Q: What does r²SCAN+U shifted to the HSE06 gap give for Ag1 Cl6 Li1 Mn2 (space group R3)?
A: The real part of the refractive index at 589 nm with the electric field perpendicular to c is 1.87 and the nc(589 nm) is 1.86.

Task: estimate the r²SCAN shifted to the HSE06 gap result for Ag1 Ca3 S8 Y3 (space group R-3m).
Answer: real part of the refractive index at 589 nm with the electric field perpendicular to c 2.50 and nc(589 nm) 2.44

Q: What does r²SCAN+rVV10 shifted to the HSE06 gap give for Cs2 I4 Po1 (space group I4/mmm)?
A: The real part of the refractive index at 589 nm with the electric field perpendicular to c is 2.42 and the nc(589 nm) is 1.80.

Task: estimate the r²SCAN+U+rVV10 shifted to the HSE06 gap result for C4H8K2N4NiO10 (space group P21/c).
Answer: index of refraction at 589 nm approximately perpendicular to the bc-plane 1.57, n (λ = 589 nm, E at 8° to c) 1.78 and refractive index n along [010] at λ = 589 nm 1.92

Task: estimate the r²SCAN+rVV10 shifted to the HSE06 gap result for Ge1 Ir2 Se5 (space group P2/m).
Answer: refractive index n along [010] at λ = 589 nm 4.06, n (λ = 589 nm, E at 4° to c) 4.12 and index of refraction at 589 nm approximately perpendicular to the bc-plane 4.33

Q: What does r²SCAN+rVV10 shifted to the HSE06 gap give for As2 In1 K3 (space group Ibam)?
A: The refractive index na at 589 nm is 3.03, the refractive index n along [010] at λ = 589 nm is 3.19 and the nc(589 nm) is 3.16.

Task: estimate the r²SCAN shifted to the HSE06 gap result for RbYMo2O8 (space group P-3m1).
Answer: real part of the refractive index at 589 nm with the electric field perpendicular to c 1.80 and nc(589 nm) 1.84

Task: estimate the r²SCAN+rVV10 shifted to the HSE06 gap result for Ba2 Na3 Np1 Se6 (space group C2/m).
Answer: refractive index na at 589 nm 2.36, refractive index n along [010] at λ = 589 nm 2.46 and refractive index at 589 nm normal to the ab plane 2.50

Q: What does r²SCAN+U shifted to the HSE06 gap give for Cr1 Mg2 O8 V3 (space group R-3)?
A: The real part of the refractive index at 589 nm with the electric field perpendicular to c is 2.18 and the nc(589 nm) is 2.03.

Q: What does r²SCAN shifted to the HSE06 gap give for Ca2 O8 Pa1 Pu1 (space group Cmmm)?
A: The refractive index na at 589 nm is 2.23, the refractive index n along [010] at λ = 589 nm is 2.02 and the nc(589 nm) is 2.41.

Task: estimate the r²SCAN shifted to the HSE06 gap result for C1 Ge1 Na1 O7 P1 (space group P21/m).
Answer: refractive index n along [010] at λ = 589 nm 1.54, principal refractive index at 589 nm (9° from a) 1.59 and n(589 nm) nearly ⊥ ab 1.65

Task: estimate the r²SCAN+rVV10 shifted to the HSE06 gap result for Pu1 S4 Si1 Tl1 (space group P-1).
Answer: n (λ = 589 nm, E at 47° to c) 2.33, principal refractive index at 589 nm (41° from b) 2.39 and principal refractive index at 589 nm (42° from a) 2.41

Task: estimate the r²SCAN+U shifted to the HSE06 gap result for Ni2 O6 Sb1 Tl1 (space group R3).
Answer: real part of the refractive index at 589 nm with the electric field perpendicular to c 2.37 and nc(589 nm) 2.29

Task: estimate the r²SCAN shifted to the HSE06 gap result for corundum-type Mg4Ta2O9.
Answer: real part of the refractive index at 589 nm with the electric field perpendicular to c 1.94 and nc(589 nm) 1.88

Q: What does r²SCAN+rVV10 shifted to the HSE06 gap give for C14H20CuN10O8 (space group P-1)?
A: The principal refractive index at 589 nm (30° from a) is 1.52, the n (λ = 589 nm, E at 30° to c) is 1.73 and the principal refractive index at 589 nm (37° from b) is 1.76.

Task: estimate the r²SCAN+rVV10 shifted to the HSE06 gap result for Ba5 Pt1 Se4 (space group I4/mmm).
Answer: real part of the refractive index at 589 nm with the electric field perpendicular to c 2.86 and nc(589 nm) 2.74

Task: estimate the r²SCAN shifted to the HSE06 gap result for SrPtO3 (space group Pnma).
Answer: refractive index na at 589 nm 3.93, refractive index n along [010] at λ = 589 nm 4.15 and nc(589 nm) 3.94

Task: estimate the r²SCAN+rVV10 shifted to the HSE06 gap result for Ac1 I1 Pd1 (space group R-3m).
Answer: real part of the refractive index at 589 nm with the electric field perpendicular to c 2.67 and nc(589 nm) 2.83

Task: estimate the r²SCAN shifted to the HSE06 gap result for Cs2TiSnO4 (space group Pmmn).
Answer: refractive index na at 589 nm 2.03, refractive index n along [010] at λ = 589 nm 2.08 and nc(589 nm) 1.94

Task: estimate the r²SCAN shifted to the HSE06 gap result for F6 Hf1 Rb2 (space group P-3m1).
Answer: real part of the refractive index at 589 nm with the electric field perpendicular to c 1.49 and nc(589 nm) 1.47

Q: What does r²SCAN shifted to the HSE06 gap give for Cu1 S7 Sm3 Sn1 (space group P63)?
A: The real part of the refractive index at 589 nm with the electric field perpendicular to c is 2.79 and the nc(589 nm) is 2.72.

Task: estimate the r²SCAN+U shifted to the HSE06 gap result for Ba3 O7 V2 (space group I4/mmm).
Answer: real part of the refractive index at 589 nm with the electric field perpendicular to c 2.24 and nc(589 nm) 2.41

Q: What does r²SCAN+rVV10 shifted to the HSE06 gap give for C9H15NO7 (space group Cc)?
A: The principal refractive index at 589 nm (30° from a) is 1.56, the refractive index n along [010] at λ = 589 nm is 1.61 and the n (λ = 589 nm, E at 27° to c) is 1.66.

Task: estimate the r²SCAN+rVV10 shifted to the HSE06 gap result for C11H19N3O6 (space group P-1).
Answer: principal refractive index at 589 nm (11° from b) 1.51, n(589 nm) nearly ⊥ ab 1.74 and principal refractive index at 589 nm (29° from a) 1.77